DFT results

formula  symmetry  system  functional  remark  computed band gap E_g [eV]  experimental value
O4 Sr2 Tc1  -  film, in (001) orientation,, thickness ≈ 13 Å, Ca substituted for the outermost Sr  r2SCAN  -  0.00  -
Cu2 Ga2 Mg1 Sr1  P-3m1, trigonal  -  HSE12  -  0.00  -
Ni1 Pt6 Zn2  Fmmm, orthorhombic  (001)-oriented surface, 11.7 Å thick film  r2SCAN  -  0.00  -
As1 Ca2 H1  P4/nmm, tetragonal  -  r2SCAN+D3(BJ)  -  1.19  -
As4 B5 Sb1  R3m, rhombohedral  (11-20)-oriented surface, 3.4 Å thick film  HSE06  -  1.94  -
Sb2 Sn1 Ti6  -  film, in (10-10) orientation,, film thickness ~12 Å, plane indexed on the ordered lattice  PBEsol+DMFT  -  0.00  -
Co2WSi2  I4/mmm  (100) surface, 3.5 Å film  PBEsol  -  0.00  -
Au1 Co1 K2 O4  Amm2, orthorhombic  (010)-oriented surface, 11.1 Å thick film  HSE06  -  3.01  -
Ti2SnN  R3m  (11-20) surface, 9.2 Å film  HSE12s  -  0.00  -
Ru3 V1  Pm-3m, cubic  -  HSE06  -  0.00  -
Co8 Mn4 Pb1 Sn3  Pm-3m, cubic  -  r2SCAN+rVV10  -  0.00  -
Au2 Sb1  P6_3/mmc, hexagonal  (0001)-oriented surface, 4.3 Å thick film  PBEsol  -  0.00  -
Al1 N2 Sc1  P3m1, trigonal  (11-20)-oriented surface, 5.0 Å thick film  PBEsol  -  1.89  -
As1 Ba1 Ga1 Rh2  I4mm, tetragonal  (100)-oriented surface, 4.2 Å thick film  LDA  -  0.00  -
L12 USn3  -  (111)-oriented surface, 10.5 Å thick film  HSE06  not the ground state  0.00  bulk USn3 (Pm-3m): band gap = 0 eV (a metal, no gap)
Hf2 S3 Te1  C2/m, monoclinic  2D slab, 4-layer  rVV10  -  0.00  -
O4 Sc1 Ta1  P2/m, monoclinic  -  HSE06+D3(BJ)  -  5.01  -
Cs2Cu2Cd2SeS3  Cm  -  DSH  -  3.97  -
Al1 Ga3 Mn4 Nb4 Ru4  P-43m, cubic  -  OFR2  -  0.00  -
V9 W1  P2_1/m, monoclinic  (010)-oriented surface, 6.3 Å thick film  r2SCAN  -  0.00  -
Sn2 Sr1 Zn2  P2_1/m, monoclinic  -  r2SCAN+rVV10  -  0.00  -
Cd1 Mg1 S1 Se1  P3m1, trigonal  (11-20)-oriented surface, 8.3 Å thick film  HSE12  -  3.61  -
MnNi5  Cmmm  (010) surface, 5.2 Å film  PBEsol  -  0.00  -
Ag3 Au2  -  film, in (100) orientation,, thickness ≈ 10 Å, Cd substituted for the outermost Ag  HSEsol  -  0.00  -